Calculated properties

MoP (P-6m2), (11-20) surface, 11.2 Å film by WC (remark: doubtful: it includes the strain energy of another functional's geometry) -> surface energy 2.68 J/m²
β-MoSi$_{2}$, (0001) face, 4.4 Å film by vdW-DF-C09 (remark: doubtful: it includes the strain energy of another functional's geometry) -> surface energy 2.60 J/m²
ordered YSc$_{0.5}$Ga$_{0.5}$N$_{2}$ (R3m, rhombohedral), (11-20) face, 6.6 Å film by DFT (PBE) (remark: doubtful: it includes the strain energy of another functional's geometry) -> surface energy 1.66 J/m²
CeCuSb$_{2}$ (P4/nmm, tetragonal), (100) face, 8.7 Å film by DFT (PBEsol) -> surface energy 1.04 J/m²
InN$_{5}$Sc$_{3}$Y (I4mm, tetragonal), (110) face, 9.2 Å film by DFT (PBE) (remark: doubtful: it includes the strain energy of another functional's geometry) -> surface energy 0.84 J/m²
NbSi$_{4}$W (C2/m, monoclinic), (100) face, 8.0 Å film by DFT-LDA (remark: doubtful: it includes the strain energy of another functional's geometry) -> surface energy 2.34 J/m²
InN$_{4}$Sc$_{2}$Y (I-4m2, tetragonal), (100) face, 6.9 Å film by DFT-LDA (remark: doubtful: it includes the strain energy of another functional's geometry) -> surface energy 1.31 J/m²
BCo$_{2}$ (I4/mcm, tetragonal), (101) face, 8.0 Å film by DFT (PBEsol) -> surface energy 3.13 J/m²
HfN (P6$_{3}$/mmc, hexagonal), (10-10) face, 8.1 Å film by DFT (PBEsol) -> surface energy 2.40 J/m²
MgPbSSe (R3m, rhombohedral), (11-20) face, 6.1 Å film by DFT (PBE) -> surface energy 0.52 J/m²
HfGeO4 (Cmmm), (100) surface, 9.8 Å film by PET-OMat-S (machine-learned potential) -> surface energy 0.91 J/m²
As$_{2}$BeGe (R3m, rhombohedral), (11-20) face, 5.7 Å film by PET-OMAD-S (machine-learned potential) -> surface energy 0.83 J/m²
Hg$_{2}$MgS$_{2}$Se (P3m1, trigonal), (11-20) face, 4.3 Å film by DFT (PBE) -> surface energy 0.12 J/m²
IrCo4 (C2/m), (001) surface, 5.4 Å film by DFT (PBE) -> surface energy 2.63 J/m²
rock-salt SnSe (Fm-3m), (110) surface, 10.5 Å film by DFT-LDA (remark: doubtful: it includes the strain energy of another functional's geometry) -> surface energy 0.56 J/m²
CoCuAl (F-43m), (110) surface, 5.8 Å film by DFT-LDA (remark: doubtful: it includes the strain energy of another functional's geometry) -> surface energy 1.71 J/m²
GeN$_{2}$Zn (R3m, rhombohedral), (11-20) face, 4.8 Å film by MACE-MPA-0+D3(BJ) (machine-learned potential) -> surface energy 1.57 J/m²
orthorhombic Cd3SSeTe (Imm2), (010) surface plane, 8.9 Å film by DFT (PBEsol) (remark: doubtful: it includes the strain energy of another functional's geometry) -> surface energy 0.31 J/m²
YTaO4 (P2/c), (010) surface, 16.1 Å film by DFT-LDA -> surface energy 0.96 J/m²
ordered InP$_{0.5}$As$_{0.5}$ (R3m, rhombohedral), (11-20) face, 4.3 Å film by r2SCAN meta-GGA (remark: doubtful: it includes the strain energy of another functional's geometry) -> surface energy 0.51 J/m²
C$_{2}$PtSi$_{2}$Sn (Imm2, orthorhombic), (010) face, 4.8 Å film by DFT (PBE) -> surface energy 1.59 J/m²
HfMoAs4 (Cm), (010) surface, 10.1 Å film by PET-MAD-S 1.6 (machine-learned potential) -> surface energy 1.54 J/m²
CGe$_{2}$Sn$_{3}$ (P3m1, trigonal), (11-20) face, 6.1 Å film by DFT (PBEsol) -> surface energy 0.40 J/m²
Fe$_{2}$Si (P-3m1, trigonal), (10-10) face, 6.8 Å film by CHGNet 0.3.0 (machine-learned potential) -> surface energy 1.31 J/m²